Simulation summary

crystal	space group	system	functional	remark	result
CaFe2As2	P-3m1	-	MS-B86bl	not the ground state	magnetization M 1.05 μB per atom
AlGa3P2Sb2	Cmm2	+4.5% uniaxial strain along [001], other dimensions held	DFT-PBEsol	-	elastic strain energy 14.83 meV per atom; tension-positive uniaxial stress 4.391 GPa
Sc5C3N	P63mc	+3% shear strain between [0001] and [1-100]	MACE-MPA-0 (machine-learned potential)	-	elastic strain energy 3.021 meV per atom; shear stress τ 2.126 GPa
CuMoZrHf	F-43m	on the lattice of HfZrMoIr	DFT (r2SCAN)	-	⟨d_NN⟩ 2.842 Å; average distance from the Cu site to its 8 nearest neighbors 2.842 Å
V3TiO6	R3	-	MACE-MPA-0 (machine-learned potential)	-	isotropic shear modulus μ (Hill approximation) 66.62 GPa; E_Hill 179.1 GPa; elastic modulus C11 285.9 GPa; elastic modulus C12 156.4 GPa; elastic modulus C13 143.9 GPa; elastic modulus C33 266.5 GPa
SnPtNb6	Pm-3	-	OFR2	-	electronic DOS in a window of about ±0.2 eV centered on the Fermi energy 1.454 states/eV per atom
ZnMgSe2	R-3m	-	DFT-PBEsol	doubtful: the gap is so narrow that the bands may be inverted	average electron effective mass 0.22 m_0
IrPtMo5Nb	Pmm2	-	PET-MAD-S 1.6 (machine-learned potential)	-	minimum optical phonon frequency ω_min at the Γ point (imaginary modes negative) 62.47 cm-1
RbHI2	C2/c	-	r2SCAN+rVV10	-	average electron effective mass 0.38 m_0
AgSi	Immm	-	MS-PBEl	-	ΔE_f 0.28 eV per atom
NbS	P-6m2	-	DFT-PBEsol	-	conduction-electron mean free path at room temperature 5.175 nm
HfRuTiSi2	I-4m2	-	DFT-PBEsol	-	minimum optical phonon frequency ω_min at the Γ point (imaginary modes negative) 110.5 cm-1
Li2O	P42/mnm	+3% biaxial strain in the (001) plane	DFT-PBEsol	doubtful	Tr(κ_L)/3 at room temperature 17.55 W m-1 K-1; basal-plane (⊥ c) lattice thermal conductivity at room temperature 13.37 W m-1 K-1; average lattice thermal conductivity of the isotopically pure crystal at room temperature 18.16 W m-1 K-1
AgPd	Pmmn	on the lattice of AuAg	r2SCAN-L	-	calculated energy band gap 0.00 eV
CdScS2	R-3m	-	DFT-PBEsol	-	K_0 59 GPa
ZnSnS2	R3m	-	rev-vdW-DF2	-	elastic modulus C13 8.86 GPa; elastic modulus C33 28.47 GPa; elastic modulus C44 7.92 GPa; Poisson's ratio (Voigt–Reuss–Hill average) 0.264